Simulation summary

[PBEsol] Ti3InSi2 (space group P4/mmm) (remark: without LO-TO splitting): highest zone-center phonon frequency = 363 cm⁻¹
[r²SCAN] GaIrLiNb (space group F-43m): volume = 14.4 Å³ per atom